Simulation summary

CaRh4Sb2 (space group P42/mnm) | r2SCAN meta-GGA | nearest neighbours (Rh–Sb): 2.61 Å | nearest neighbours (Ca–Sb): 3.08 Å
Ti2CBr2 (space group R-3m) | r2SCAN+rVV10 | nearest neighbours (Ti–C): 2.18 Å | nearest neighbours (Ti–Br): 2.63 Å
Li4MgCd3 (space group P-4m2) | r2SCAN meta-GGA | nearest neighbours (Li–Cd): 2.86 Å | nearest neighbours (Li–Li): 2.86 Å | nearest neighbours (Mg–Cd): 2.91 Å
PdRh3Te8 (space group #12) | r2SCAN+rVV10 | nearest neighbours (Rh–Te): 2.64 Å | nearest neighbours (Pd–Te): 2.69 Å
YPSe (space group #11) | r2SCAN meta-GGA | nearest neighbours (P–P): 2.36 Å | nearest neighbours (Y–Se): 2.85 Å
Rb5SbO4Cl2 (space group Amm2) | r2SCAN+rVV10 | nearest neighbours (Sb–O): 1.89 Å | nearest neighbours (Rb–O): 2.80 Å | nearest neighbours (Rb–Cl): 3.13 Å
AgMnIrO6 (space group P-31c) | r2SCAN meta-GGA | nearest neighbours (Mn–O): 1.88 Å | nearest neighbours (Ir–O): 1.91 Å | nearest neighbours (Ag–O): 2.28 Å
In4Bi5 (space group #12) | r2SCAN+rVV10 | nearest neighbours (In–In): 3.03 Å | nearest neighbours (In–Bi): 3.09 Å
SrAl2Sn2 (space group I4/mmm) | r2SCAN meta-GGA | nearest neighbours (Al–Al): 2.58 Å | nearest neighbours (Al–Sn): 2.84 Å | nearest neighbours (Sr–Sn): 3.63 Å
Co2PdPt9 (space group #123) | r2SCAN meta-GGA | nearest neighbours (Co–Pt): 2.70 Å | nearest neighbours (Pt–Pt): 2.73 Å | nearest neighbours (Pd–Pt): 2.75 Å
Y8S7 (space group Fm-3m) | r2SCAN meta-GGA | nearest neighbours (Y–S): 2.72 Å
Ca4NiPt (space group #15) | r2SCAN meta-GGA | nearest neighbours (Ca–Ni): 2.84 Å | nearest neighbours (Ca–Pt): 2.90 Å